DD-r2SCAN run on monoclinic HfO2, carbon-for-oxygen substitution adjacent to a hydrogen interstitial, at the O site with 4 Hf neighbors (average distance 2.20 Å), spin moment 1 μB in the 0 charge state and 0 μB in the -1 charge state, with the 0 charge state in a metastable structure (remark: one charge is never the lowest (negative U); such values missed their lab check) finished: relaxation energy (charge 0, from the geometry of charge -1) = 1.07 eV, Huang Rhys factor (charge 0, from the geometry of charge -1) = 28, effective phonon energy (charge 0, along the 0/-1 configuration coordinate) = 32 meV, relaxation energy (charge -1, from the geometry of charge 0) = 1.11 eV, Huang Rhys factor (charge -1, from the geometry of charge 0) = 28, effective phonon energy (charge -1, along the 0/-1 configuration coordinate) = 34 meV